* gaseous SnH2(iPr)⁺, singlet, cation of: dihydrido(isopropyl)tin: ωB97X-D3(BJ) Sn-H distance (center to ligand) 1.694 Å, Sn-C distance (center to ligand) 2.118 Å, smallest C-Sn-H angle 121 degrees, largest C-Sn-H angle 124 degrees, H-Sn-H angle 115 degrees
* gaseous SnH(NH2)3, name: triamidohydridotin: ωB97X-D3(BJ) Sn-H distance (center to ligand) 1.705 Å, Sn-N distance (center to ligand) 2.018 Å, smallest H-Sn-N angle 107 degrees, largest H-Sn-N angle 120 degrees, smallest N-Sn-N angle 102 degrees, largest N-Sn-N angle 120 degrees
* gaseous SnHI3⁻, doublet, anion of: hydridotriiodotin: ωB97X-D3(BJ) Sn-H distance 1.732 Å, Sn-I distance (center to ligand) 2.816 Å, H-Sn-I angle 97 degrees, smallest I-Sn-I angle 118 degrees, largest I-Sn-I angle 119 degrees
* gaseous SnH3Ph, name: trihydrido(phenyl)tin: ωB97X-D3(BJ) Sn-H distance (center to ligand) 1.706 Å, Sn-C distance (center to ligand) 2.120 Å, smallest C-Sn-H angle 108 degrees, largest C-Sn-H angle 111 degrees, smallest H-Sn-H angle 108 degrees, largest H-Sn-H angle 110 degrees
* gaseous SnH2(CO)⁺, doublet, cation of: carbonyldihydridotin: ωB97X-D3(BJ) Sn-H distance (center to ligand) 1.700 Å, Sn-C distance 2.401 Å, C-Sn-H angle 94 degrees, H-Sn-H angle 121 degrees
* gaseous SnH3(iPr): PBE0-D3(BJ) Sn-H distance (centre to ligand) 1.713 Å, Sn-C distance (centre to ligand) 2.163 Å, intrinsic atomic orbital charge on the central Sn 0.66 e, Bader charge on the central Sn 1.41 e
* gaseous SnH(NH2)3⁻, doublet, anion of: triamidohydridotin: ωB97X-D3(BJ) (remark: the ion is at best metastable) Sn-H distance (center to ligand) 1.865 Å, shortest Sn-N distance (center to ligand) 2.096 Å, longest Sn-N distance (center to ligand) 2.190 Å, smallest H-Sn-N angle 92 degrees, largest H-Sn-N angle 178 degrees, smallest N-Sn-N angle 89 degrees
* gaseous SnHI2⁺, singlet, cation of: hydridodiiodotin: ωB97X-D3(BJ) Sn-H distance 1.683 Å, Sn-I distance (center to ligand) 2.539 Å, H-Sn-I angle 120 degrees, I-Sn-I angle 119 degrees